Computed values

Compound & Symmetry & Theory & Result \\
\hline
AlScY$_{2}$N$_{4}$ & R3m & PET-OMAD-S (machine-learned potential) & C$_{44}$ 118.6 GPa; ν$_{VRH}$ 0.244; polycrystalline longitudinal sound velocity 7.992 km/s; transverse acoustic velocity v$_{T}$ in polycrystalline form 4.651 km/s; Debye temperature from elastic constants 671.5 K \\
BeInAlS4 & I-4 & GGA-PBEsol & C$_{44}$ 40.69 GPa; frequency of the highest optical mode at Γ in the computed cell 544.4 cm^-1; ν$_{VRH}$ 0.265; polycrystalline longitudinal sound velocity 5.258 km/s; transverse acoustic velocity v$_{T}$ in polycrystalline form 2.974 km/s; Debye temperature from elastic constants 359.9 K \\